Computed values

At the harmonic transition-state theory on r2SCAN+rVV10//rev-vdW-DF2 level, the surface reaction CH3OH(ads) + Cl(ads) → CH3O(ads) + HCl(ads) on Mo(110) bearing 5.3 preadsorbed Cl per nm² (surface cell area 1.12 nm²) (remark: the same calculation in rev-vdW-DF2 missed its lab check on clean surfaces' barriers; the layer rearranges into a higher form than its reference, and a lower one may exist) shows a log10 of the forward rate constant in site⁻¹ s⁻¹ at 200 °C and unit coverages of 4.1, a log10 of the forward rate constant in site⁻¹ s⁻¹ at 300 °C and unit coverages of 5.7 and a log10 of the forward rate constant in site⁻¹ s⁻¹ at 400 °C and unit coverages of 6.9.
According to harmonic transition-state theory on rev-vdW-DF2, HCOOH(ads) → HCOO(ads) + H(ads) on Ru(0001) at a F precoverage of 11.8 nm⁻² (surface cell area 1.02 nm²) (remark: this method missed its lab check on clean surfaces' barriers) has a log10(k_f/s⁻¹) at 200 °C of -4.2, a log10(k_f/s⁻¹) at 300 °C of -1.3, a log10(k_f/s⁻¹) at 400 °C of 0.8, a common logarithm of the rate constant of the back reaction in s⁻¹ per site, at 300 °C and unit coverages of 7.5 and a log10(reaction probability per collision from the gas) at 300 °C, site blocking by the layer ignored of -7.1.